cubic AlIrTaLi [F-43m, No. 216]
functional: MVS
CBM effective mass: 0.38 mₑ

Ag2NaTa3O9 [P-3m1]
functional: DFT (PBEsol)
remark: doubtful
CBM effective mass: 0.41 mₑ

trigonal Al2Zn2Se5 [P-3m1, No. 164]
functional: r²SCAN+D3(BJ)
CBM effective mass: 0.30 mₑ

cubic LuLiRb2F6 [Fm-3m, No. 225]
functional: TASK
CBM effective mass: 0.56 mₑ